DFT results

DFT-PBEsol run on Cr2Se2Te2Ti in Cm, -0.5% uniaxial strain along [100] finished: electronic density of states near the Fermi level (within about 0.2 eV) = 0.613 states/eV per atom, spin polarisation near the Fermi level = 33.08 %, maximum spin magnetic moment on a single atom = 3.154 μB, energy difference ΔE with respect to the unstrained lattice = 0.145 meV per atom, uniaxial stress (tension positive) = -0.394 GPa
DFT (LDA) run on Co3Pt in P-6m2 finished: electronic density of states near the Fermi level (within about 0.2 eV) = 0.902 states/eV per atom, ⟨v_F⟩ = 3.425 10⁵ m/s, spin polarisation near the Fermi level = -58.25 %, maximum spin magnetic moment on a single atom = 1.690 μB
vdW-DF-cx run on B2 RuV in Pm-3m, at 12 GPa finished: electronic density of states near the Fermi level (within about 0.2 eV) = 1.536 states/eV per atom, ⟨v_F⟩ = 3.228 10⁵ m/s
AM05 run on SnTe4Y4 in C2/m finished: electronic density of states near the Fermi level (within about 0.2 eV) = 0.125 states/eV per atom